DFT results

formula & space group & functional & calculated electronic band gap [eV] \\
\hline
As$_{8}$S$_{3}$ & R32, no. 155 & r2SCAN & 2.1 \\